DFT results

An O atom (bonded to 1 In, 1 Ga and 2 Zn; to 1 In, 1 Ga and 1 Zn without the defect; 3.91 Å from the defect) at an O vacancy holding one H (charge +1; as H on metal; the missing O was bonded to 1 In and 2 Zn; nearest metals In at 1.9 Å, Zn at 2.2 Å, Zn at 2.3 Å, Zn at 3.3 Å and In at 4.1 Å) in InGaZnO4 in a low-density amorphous state at 5.24 g/cm³ was studied in LAK on r2SCAN geometries (remark: such values missed their lab check; a learned potential made the glass; includes a lasting rearrangement of the glass), where its quadrupole coupling C_Q of ¹⁷O equals 3.03 MHz.